Computed values

crystal & case & theory & remark & result \\
\hline
GaS(0001) on top of SrZn$_2$P$_2$(0001) & - & r2SCAN+rVV10 with HSE06 band edges & - & valence band offset of GaS with respect to SrZn$_2$P$_2$ -1.45 eV; conduction band offset of GaS with respect to SrZn$_2$P$_2$ -0.62 eV \\
AuCu on an InGaP$_2$(110) substrate & - & r2SCAN with HSE06 band edges & this method failed its lab check & Schottky barrier height for electrons 1.05 eV; Schottky barrier height for holes 0.68 eV \\
Pnma Ba3GeO(010) on I41/a CaWO4(001) & - & r2SCAN+rVV10 with HSE06 band edges & - & valence band offset of Ba$_3$GeO with respect to CaWO$_4$ 5.07 eV; conduction band offset of Ba$_3$GeO with respect to CaWO$_4$ 0.07 eV \\
BaO-terminated BaTiO$_3$(001) with an Au(111) overlayer & - & r2SCAN+rVV10 & this method failed a lab check: a work of adhesion's change between two substrates & interface separation energy 0.72 J/m^2; adhesion energy W$_{ad}$ (capped at twice the metal's surface energy) 0.72 J/m^2; equilibrium wetting angle θ$_{eq}$ 114 degrees \\
film of amorphous MgO on AlGaAs$_2$ & - & r2SCAN & a learned potential made the glass; this method failed its lab check & density ρ of the insulating film 2.906 g cm⁻³; electronic dielectric constant of the gate insulator 2.899 \\
RhBi on an InAlAs$_2$(001) substrate & - & r2SCAN with HSE06 band edges & this method failed its lab check & Schottky barrier height for electrons 0.64 eV; Schottky barrier height for holes 0.72 eV \\
1L-BiI$_3$/1L-In2Se3-oct & - & r2SCAN+rVV10 with HSE06 band edges & - & conduction band offset of BiI$_3$ with respect to In$_2$Se$_3$-oct 0.710 eV \\
AuAl2 on 4H-SiC(000-1) & - & r2SCAN with HSE06 band edges & this method failed its lab check & Schottky barrier height for electrons 2.22 eV; Schottky barrier height for holes 0.92 eV \\
Sn(100) on AlF3(10−10) (rhombohedral trifluoride structure) & - & r2SCAN+rVV10 with HSE06 band edges & - & Schottky barrier height for electrons 1.85 eV \\
HfRu on an InAlP$_2$(001) substrate & - & r2SCAN with HSE06 band edges & this method failed its lab check & Schottky barrier height for electrons 1.08 eV; Schottky barrier height for holes 1.15 eV \\
CuZn(110) on Si3N4(10−10) (β-silicon nitride structure) & - & r2SCAN+rVV10 & this method failed its lab check & interface separation energy 1.86 J/m^2; adhesion energy W$_{ad}$ (capped at twice the metal's surface energy) 1.86 J/m^2; equilibrium wetting angle θ$_{eq}$ 81 degrees \\
WP$_2$(010) on a Cu$_2$HgSiTe$_4$(001) substrate & - & r2SCAN+rVV10 with HSE06 band edges & this method failed a lab check: a barrier's change between two metals on one substrate & Schottky barrier height for electrons 0.20 eV; Schottky barrier height for holes 0.49 eV \\
MgSe(100)/Mg$_3$NF$_3$(100) interface & - & r2SCAN+rVV10 & - & work of separation per unit area 0.47 J/m^2; shortest interatomic distance across the interface 2.13 Å; interface dipole potential step ΔV 0.70 eV \\
AuAl$_2$(111)/1L ZrNCl & - & r2SCAN+rVV10 & - & work of adhesion W$_{adh}$ for rigid separation 0.351 J/m^2; height of the monolayer above the substrate surface 2.884 Å; work function Φ of the contact 4.347 eV; vacuum level change (sheet-covered minus bare surface) 0.353 eV \\
crystalline MoWC$_2$ gate on amorphous HfO$_2$, with 2 interfacial O atoms per nm² & - & r2SCAN & a learned potential made the glass; this method failed its lab check & eWF 4.984 eV \\
MoSi$_2$(110) on an Al$_5$C$_3$N(0001) substrate & - & r2SCAN+rVV10 with HSE06 band edges & this method failed a lab check: a barrier's change between two metals on one substrate & Schottky barrier height for electrons 0.71 eV; Schottky barrier height for holes 1.60 eV \\
P6/mmm TiB2(0001) on Pnma YFeO3(110) & - & r2SCAN+rVV10 & this method failed a lab check: work of separation & work of separation per unit area 3.77 J/m^2 \\
1L-SnS$_2$/1L-CdI$_2$ & - & r2SCAN+rVV10 & - & E$_{bind}$ 10.52 meV Å⁻²; vdW gap width 3.616 Å; potential step due to the interface dipole 0.051 eV \\
crystalline VC gate on amorphous HfO$_2$, with 2 interfacial O atoms per nm² & - & r2SCAN & a learned potential made the glass; this method failed its lab check & eWF 5.228 eV \\
amorphous B0.6Ga0.4O1.5 on InAs & - & r2SCAN & a learned potential made the glass; this method failed its lab check & density ρ of the insulating film 2.919 g cm⁻³; electronic dielectric constant of the gate insulator 2.429 \\
P41212 Ti5Si4(100) on P21/c TaON(11-1) & - & r2SCAN+rVV10 & this method failed a lab check: work of separation & work of separation per unit area 2.69 J/m^2 \\
MoGe$_2$(001) on a Ca$_4$Sb$_2$O(001) substrate & - & r2SCAN+rVV10 with HSE06 band edges & this method failed a lab check: a barrier's change between two metals on one substrate & Schottky barrier height for electrons 1.04 eV; Schottky barrier height for holes 0.33 eV \\
Ag(111) on KCl(110) (rock salt structure) & - & r2SCAN+rVV10 & this method failed a lab check: a work of adhesion's change between two substrates & interface separation energy 0.39 J/m^2; adhesion energy W$_{ad}$ (capped at twice the metal's surface energy) 0.39 J/m^2; equilibrium wetting angle θ$_{eq}$ 133 degrees \\
Cu3Au(111) on HfO2(210) (polar orthorhombic hafnia structure) & - & r2SCAN+rVV10 & this method failed a lab check: a work of adhesion's change between two substrates & interface separation energy 1.11 J/m^2; adhesion energy W$_{ad}$ (capped at twice the metal's surface energy) 1.11 J/m^2; equilibrium wetting angle θ$_{eq}$ 108 degrees \\
crystalline CuRu on amorphous Al2O3 with 2 O/nm² between them & - & r2SCAN & a learned potential made the glass & vacuum work function of the separated metal slab 5.414 eV; work of adhesion W$_{ad}$ for rigid separation 1.506 J/m^2 \\
monolayer WSe2 on Ti(0001) & - & r2SCAN+rVV10 with HSE06 band edges & this method failed a lab check: a barrier's change between two contacts, against spectra & Schottky barrier height for electrons 0.747 eV; Schottky barrier height for holes 1.002 eV \\
Si0.8125Ge0.1875/Si on Si(001) & - & HSE06 + spin-orbit coupling & - & conduction band offset of Si with respect to Si$_{0.8125}$Ge$_{0.1875}$ -0.055 eV; valence band offset of Si$_{0.8125}$Ge$_{0.1875}$ with respect to Si 0.197 eV; calculated energy gap of Si$_{0.8125}$Ge$_{0.1875}$ 0.980 eV; calculated energy gap of Si 1.123 eV \\
MgCu$_2$(110) on a KDyS$_2$(10-14) substrate & - & r2SCAN+rVV10 with HSE06 band edges & this method failed a lab check: a barrier's change between two metals on one substrate; 4f levels left out & Schottky barrier height for electrons 0.61 eV; Schottky barrier height for holes 2.55 eV \\
TaSi$_2$(10-10)/AlInP$_2$(112) [zincblende (110)] interface & - & r2SCAN+rVV10 & - & shortest interatomic distance across the interface 2.31 Å; interface dipole potential step ΔV -1.02 eV \\
interstitial Cl at the NiSi$_2$(110)/Si(110) interface & 1.59 × 10¹⁴ atoms per square centimeter & HSE06 & another sort of site lies lower; an idealized interface; the same calculation in r2SCAN failed its lab check & interfacial segregation energy (Si bulk reference) -0.89 eV; interface segregation energy with respect to a bulk-like site in NiSi$_2$ -3.32 eV; energy to move the dopant from the silicon interior to the NiSi$_2$ interior 2.43 eV; ΔSBH for electrons (doped − undoped) 0.14 eV \\
ZrMo$_2$(111)/ZrCl$_2$(0001) interface & - & r2SCAN+rVV10 & - & shortest interatomic distance across the interface 2.79 Å; interface dipole potential step ΔV 0.21 eV \\
Mg on a Si(100) substrate & - & r2SCAN & - & specific interface energy γ$_i$ 0.76 J/m^2 \\